Calculated properties

* BN in F-43m, Ni on B's site, charge +1, spin 1, about Cs symmetry, nucleus: B with 4 N at 1.55 to 1.56 Å, 2.63 Å from the atom with the most spin, mean of 3 alike: DFT-HSE06 ¹¹B quadrupolar coupling constant CQ 0.49 MHz, asymmetry of the EFG tensor 0.13, ∫(ρ↑ − ρ↓) dV over the atom's Voronoi cell 0.005 electrons, PAW-sphere s spin population of the atom 0.002 electrons, integrated p spin density inside the atomic PAW sphere 0.003 electrons